Calculated properties

* tetragonal Ba4Sb2O [I4mm, tetragonal], temperature: 500: Boltzmann equation in r2SCAN+rVV10 mean lattice thermal conductivity at 500 K by the Boltzmann equation in r2SCAN 0.80 W/(m K), lattice thermal conductivity in its worst direction at 500 K by the Boltzmann equation in r2SCAN 0.66 W/(m K), ratio of the best direction's lattice thermal conductivity to the worst's at 500 K by the Boltzmann equation in r2SCAN 1.33, mean width of the phonons, as a share of their frequency, at 500 K by the Boltzmann equation in r2SCAN 6.90 %, share of the lattice thermal conductivity that is tunnelling between modes at 500 K by the Boltzmann equation in r2SCAN 16.62 %
* tetragonal MgCdZn2S4 [I-42m, tetragonal], temperature: 500: Boltzmann equation in r2SCAN mean lattice thermal conductivity at 500 K by the Boltzmann equation in r2SCAN 5.99 W/(m K), lattice thermal conductivity in its worst direction at 500 K by the Boltzmann equation in r2SCAN 5.54 W/(m K), ratio of the best direction's lattice thermal conductivity to the worst's at 500 K by the Boltzmann equation in r2SCAN 1.12, mean width of the phonons, as a share of their frequency, at 500 K by the Boltzmann equation in r2SCAN 2.49 %, share of the lattice thermal conductivity that is tunnelling between modes at 500 K by the Boltzmann equation in r2SCAN 2.51 %
* rhombohedral Mg2TeSe [R3m, rhombohedral], temperature: 500: Boltzmann equation in r2SCAN+rVV10 mean lattice thermal conductivity at 500 K by the Boltzmann equation in r2SCAN 6.54 W/(m K), lattice thermal conductivity in its worst direction at 500 K by the Boltzmann equation in r2SCAN 5.58 W/(m K), ratio of the best direction's lattice thermal conductivity to the worst's at 500 K by the Boltzmann equation in r2SCAN 1.26, mean width of the phonons, as a share of their frequency, at 500 K by the Boltzmann equation in r2SCAN 1.85 %, share of the lattice thermal conductivity that is tunnelling between modes at 500 K by the Boltzmann equation in r2SCAN 1.17 %